Simulation summary

ωB97M-V//ωB97X-D3(BJ) predicts that gaseous Ru(CO)3 (name: tricarbonylruthenium) has a Ru 4d share of the orbital emptied by vertical ionization of 78 %, a Ru 5s share of the orbital emptied by vertical ionization of 10 %, a C 2p share of the orbital emptied by vertical ionization of 5 % and a root-mean-square radius of the orbital emptied by vertical ionization of 1.3 Å.
r2SCAN gives an In atom (bonded to 5 O; 3.82 Å from the defect) at interstitial H (charge +1; as a hydroxyl; nearest metals Zn at 2.3 Å, Zn at 2.3 Å, Zn at 2.5 Å, In at 2.6 Å and Ga at 2.9 Å) in a-InGaZnO4 (remark: not checked against measurements; a learned potential made the glass; without the cell's charged background, about 0.2 eV higher per unit of positive charge; with the core hole its sign may differ) an initial-state In 1s binding-energy shift (relative to its element's mean in the defect-free film) of 0.33 eV and an initial-state In 1s binding-energy shift (relative to the same atom without the defect) of 0.06 eV.
r2SCAN predicts that a Ga atom (bonded to 4 O; 3.47 Å from the defect) at an O vacancy (charge 0; the missing O was bonded to 3 Ga; nearest metals Ga at 1.5 Å, Ga at 1.6 Å, Ga at 2.2 Å, Ga at 3.5 Å and Ga at 3.9 Å) in a-InGaO (In:Ga = 1:5) (remark: not checked against measurements; a learned potential made the glass; with the core hole its sign may differ) has an initial-state Ga 1s binding-energy shift (relative to its element's mean in the defect-free film) of 0.49 eV and an initial-state Ga 1s binding-energy shift (relative to the same atom without the defect) of 0.13 eV.
r2SCAN-D4//PBE0-D3(BJ) predicts that the gas-phase reaction CH3CH2OH → C2H4 + H2O (remark: not checked against measurements) has a reaction enthalpy at 298 K of 58.4 kJ/mol.
RPBE//rev-vdW-DF2 gives MoOCl4 adsorbed on Mo(110) with an O precoverage of 6.2 nm⁻² (slab area 1.12 × 10⁻¹⁴ cm² per cell) (remark: the same calculation in rev-vdW-DF2 missed its lab check on clean surfaces; an adsorbed state may be short-lived; it may split as it lands) an adsorption energy (negative if bound) of -2.58 eV and a change in adsorption energy from the clean surface (positive if weaker) of 1.31 eV.
r2SCAN gives an O atom (bonded to 2 In and 1 Ga; 3.86 Å from the defect) at interstitial H (charge +1; as a hydroxyl; nearest metals In at 2.4 Å, In at 2.5 Å, Ga at 2.6 Å, In at 2.8 Å and In at 3.0 Å) in a-InGaZnO (In:Ga:Zn = 2:1:1) (remark: not checked against measurements; a learned potential made the glass; without the cell's charged background, about 0.2 eV higher per unit of positive charge; with the core hole its sign may differ) an initial-state O 1s binding-energy shift (relative to its element's mean in the defect-free film) of 0.12 eV and an initial-state O 1s binding-energy shift (relative to the same atom without the defect) of 0.13 eV.
r2SCAN predicts that an In atom (bonded to 6 O; to 5 O without the defect; 2.82 Å from the defect) at interstitial H (charge -1; as a hydroxyl; nearest metals In at 2.5 Å, In at 2.5 Å, In at 2.8 Å, In at 3.0 Å and In at 3.1 Å) in a-InGaO (In:Ga = 3:1) (remark: not checked against measurements; a learned potential made the glass; it may ionize in a larger cell; metals trap two of the electrons, and in HSE06 such forms are almost never as stable as charge +1; includes a lasting rearrangement of the glass; without the cell's charged background, about 0.2 eV higher per unit of positive charge; with the core hole its sign may differ) has an initial-state In 1s binding-energy shift (relative to its element's mean in the defect-free film) of 0.01 eV and an initial-state In 1s binding-energy shift (relative to the same atom without the defect) of 0.07 eV.
B3LYP-D4/C-PCM gives the first transition state encountered when aqueous F⁻ breaks the Si-O bond of Si(OH)3-OSi(OH)3 (a cluster representing SiO2) (2 further explicit waters, etchant at 1 mol/L, associative path; at this point: Si-F forms) a Si-O distance (bond to the leaving group) of 1.648 Å, a magnitude of the imaginary frequency of 140 cm-1, a Si-F distance (forming bond) of 2.061 Å and an angle between the forming bond and the bond to the leaving group of 86 degrees.
ωB97M-V//ωB97X-D3(BJ) gives the gas-phase dissociative ionization e⁻ + Si(iBu)Cl2 → SiCl2 + iBu⁺ (rearranged) + 2 e⁻ (remark: not checked against measurements; unsure, as CCSD(T) disagrees) a thermochemical threshold energy at 0 K of 8.17 eV.
r2SCAN + T-matrix and Boltzmann transport predicts that an Al interstitial defect in GaAs (1×10²⁰ cm⁻³ of defects in the +1 charge state, neglecting phonon-carrier scattering) (remark: this method missed its lab check on dopants that give free carriers; the defect's scattering is probably a little low) has a lattice thermal conductivity at 300 K (free paths limited by boundaries to 20 nm) of 5.13 W/(m K), a lattice thermal conductivity at 300 K (free paths limited by boundaries to 100 nm) of 9.21 W/(m K) and a lattice thermal conductivity at 300 K (free paths limited by boundaries to 1000 nm) of 15.2 W/(m K).
transition-state theory on ωB97M-V//r2SCAN+rVV10 predicts that (tert-butyl)(dimethylamino)dimethylsilane adsorbed on amorphous HfO2 with 6.7 OH per nm² (1.19 nm² cell) (remark: not checked against measurements; one patch of a glass that a learned potential made) has a Arrhenius activation energy of molecular desorption (250 °C) of 1.11 eV, a log10 of the rate constant of molecular desorption in s⁻¹ (150 °C) of 6.0, a log10 of the rate constant of molecular desorption in s⁻¹ (250 °C) of 8.6, a log10 of the rate constant of molecular desorption in s⁻¹ (350 °C) of 10.3 and a log10 of the rate constant of molecular desorption in s⁻¹ (450 °C) of 11.5.
r2SCAN+rVV10 predicts that triethylaluminium adsorbed on amorphous Si3N4 with 4.3 NH2 and 4.3 NH per nm² (1.16 nm² cell) (remark: one patch of a glass that a learned potential made; the slab has a lower form) has a change in the cell's dipole moment on adsorption (positive if its positive end points outward) of -0.69 e Å, a zero-point correction to the adsorption energy of 0.08 eV and a harmonic entropy of adsorption (250 °C, 1 bar) of -219 J/(mol K).
r2SCAN-D4//ωB97X-D3(BJ) gives the fragmentation of an isolated SiOF(OH) molecule into SiOF⁻ and OH upon electron attachment (remark: not checked against measurements) a thermochemical threshold energy at 0 K of 2.43 eV.
detailed balance with unit sticking on rev-vdW-DF2 predicts that C2H4 adsorbed on Ni(111) (remark: this method missed its lab check on binding energies) has a log10 of the desorption rate constant in s⁻¹ (200 °C) of 5.0, a log10 of the desorption rate constant in s⁻¹ (300 °C) of 7.0 and a log10 of the desorption rate constant in s⁻¹ (400 °C) of 8.3.
rev-vdW-DF2 gives the reaction CNH* → CN* + H* on Ir(111) (remark: not checked against measurements) a reaction energy (each species adsorbed separately) of 0.43 eV.
PBE0-D3(BJ)//ωB97X-D3(BJ) predicts that the homogeneous gas-phase silylation step SiBr4 + SiH4 → SiH3SiBr3 + HBr (remark: not checked against measurements) has an activation enthalpy at 298 K (from separated reactants, singlet path) of 221.5 kJ/mol.
LDA gives P42/nmc HfO2 containing 3.12 cation% Y, 3.12 cation% Gd and compensating vacancies on 1.56% of O sites (zero pressure, one Hf30YGdO63 SQS) (remark: not checked against measurements) a mean optical permittivity of 5.17.
r2SCAN gives slip by 1/2[1-10] on (111) in CdTe in F-43m (in the glide set) (remark: not checked against measurements) a unstable stacking fault energy (relaxed only along the normal) of 1625 mJ/m², a fraction of the slip at the energy's maximum (relaxed only along the normal) of 0.5 and a greatest restoring stress (relaxed only along the normal) of 13.04 GPa.
r2SCAN ΔSCF on r2SCAN+rVV10 geometries gives a C atom (bonded to 3 H and C; one of 2 alike) of intact adsorbed ZnEt2 on pristine (0001) facet of α-phase Al2O3 (adsorbed at an areal density of 0.73/nm²) (remark: not checked against measurements; at best metastable, as a reacted form is lower) a core-level C 1s binding-energy shift (relative to C bonded to 3 H and C in gaseous ZnEt2) of -0.20 eV, an initial-state part of the C 1s shift (relative to C bonded to 3 H and C in gaseous ZnEt2) of 0.71 eV and a final-state (screening) part of the C 1s shift (relative to C bonded to 3 H and C in gaseous ZnEt2) of -0.91 eV.
r2SCAN predicts that Al-terminated θ-CuAl2(110) roughened by a compact island of about half a monolayer of its own atoms (cut with its top layer 1.35 Å above the next (Al) layer, termination variant 1, 163 Å² surface cell) (remark: not checked against measurements) has a fraction of reflected electrons that keep their in-plane wavevector of 0.35 and a fraction of electrons reflected into another band of 0.44.
r2SCAN+rVV10 gives a C atom (in C6H19N2Si, which has no bond to the surface; bonded to 3 H and Si; C-Si 1.87 Å) of reacted SiMe2(NMe2)2 (turned into C6H19N2Si (with H from the slab, with no bond to the surface)) on Ru(0001) with one fcc-bound H atom per top-layer Ru atom (adsorbed at an areal density of 0.99/nm²) (remark: other products may be lower) a bond length C-H of 1.09 Å and a height above the adsorbate-free surface's top heavy atom of 6.2 Å.
harmonic transition-state theory on r2SCAN+rVV10//rev-vdW-DF2 predicts that HCHO(ads) → CH2(ads) + O(ads) on tetragonal MoSi2(110) (Mo/Si termination) (remark: the same calculation in rev-vdW-DF2 missed its lab check on barriers) has a log10 of the forward rate constant in s⁻¹ (200 °C) of 3.5, a log10 of the forward rate constant in s⁻¹ (300 °C) of 5.3, a log10 of the forward rate constant in s⁻¹ (400 °C) of 6.5, a log10 of the backward rate constant in s⁻¹ (300 °C, per site at unit coverages) of -3.3 and a log10 of the reaction probability per collision from the gas (300 °C) of 0.0.
LAK + Boltzmann transport with a constant mean free path predicts that CaNi4B in P6/mmm (r2SCAN structure) (remark: the same calculation in r2SCAN missed its lab check) has an ordinary weak-field Hall coefficient at 295 K (negative if electron-like) (field along a) of -2.65 ×10⁻¹⁰ m³/C, an ordinary weak-field Hall coefficient at 295 K (negative if electron-like) (field along c) of 5.78 ×10⁻¹⁰ m³/C and an ordinary weak-field Hall coefficient at 295 K (negative if electron-like) (averaged over directions) of 0.160 ×10⁻¹⁰ m³/C.
r2SCAN+rVV10 gives the removal of one surface atom as SiCl4(g) on Si(100)-(2×1), with one H on each dimer atom, after replacing 5.1 H per nm² by Cl (1.18 nm² cell) (remark: not checked against measurements; an upper bound) a removal energy (at the easiest site found, with any ligands taken from the surface) of 5.98 eV.